- rhombohedral Zn<sub>3</sub>Mg<sub>4</sub>O<sub>7</sub> (No. 166), R-3m order with 14% unlike pairs: PBE V/N 9.9 Å³ per atom
- WMoO6, sheet, +2% biaxial strain in its plane: PBEsol (remark: doubtful) vacuum work function 8.43 eV